Simulation summary

Within DFT (r2SCAN), Ni₆Cu₃Ga₂Si (Immm) is found to have a theoretical band gap of 0.00 eV.
Within r²SCAN+rVV10, K₂MgS₂ (Ibam) is found to have a net magnetization of 0.00 μ_B/atom.
Within r²SCAN+U, Zn₂Fe₃RhO₈ (P4₃32) is found to have an OER overpotential of 0.59 V, a free energy change from *OH to *O of 1.03 eV and an OH adsorption free energy of 0.61 eV.
Within DFT (r2SCAN), the (2 0 1) surface of TiNiCu₂ (Pmmn) (no spin) is found to have a WF of 4.53 eV.
Within DFT (r2SCAN), Co₁₀GaB₃ (Fm-3m) is found to have a formation energy per atom of -0.09 eV per atom.
Sr₃LaBiSe₃ (I-43m) was studied in hybrid DFT (HSE06), where its theoretical band gap equals 1.36 eV.
The (0 1 0) surface of MgGaAlO₄ (Imma) was studied in DFT (r2SCAN), where its surface energy γ equals 1.84 J/m^2.
Within DFT (r2SCAN), LaOF (lanthanum oxyfluoride) (Pnma) is found to have a modulus of rigidity of 45 GPa and an elastic modulus (E) of 119 GPa.